{"formula": "AuCu3Sn4", "sg": "C2/m", "xc": "r2SCAN", "DOS within ~0.2 eV of EF [states/eV per atom]": 0.298}